PBEsol run on MgFeF₄ [Cmmm], (100)-oriented surface, 10.0 Å thin film finished: largest atomic spin magnetic moment = 3.718 Bohr magnetons
HSE03 run on WMoS2Se2 [Pm], Sb substituting for Mo (site 2 of 2), 1 in 4 finished: largest atomic spin magnetic moment = 0.273 Bohr magnetons
LDA (VWN)+U run on MnPtS₄ [P2/m] finished: largest atomic spin magnetic moment = 3.474 Bohr magnetons
PBEsol0 run on NaCrSe₂ [R3̄m], (112̄0)-oriented surface, 7.4 Å thin film finished: largest atomic spin magnetic moment = 3.112 Bohr magnetons
PBE run on HfVO₄, (110)-oriented film, t_film ≈ 7 Å, surface ∥ parent {100}_tet, S replacing the outermost O finished: largest atomic spin magnetic moment = 1.461 Bohr magnetons
PBEsol run on Hf₃Co₃Ge₂Si [P6̄] (remark: doubtful) finished: largest atomic spin magnetic moment = 0.137 Bohr magnetons
rSCAN run on Li₆VBr₂Cl₆ [Fm3̄m] finished: largest atomic spin magnetic moment = 2.646 Bohr magnetons
r2SCAN run on coesite (silicon(IV) oxide), N substitutional on O (site 3 of 5), 1 in every 16 substituted (remark: doubtful) finished: largest atomic spin magnetic moment = 0.601 Bohr magnetons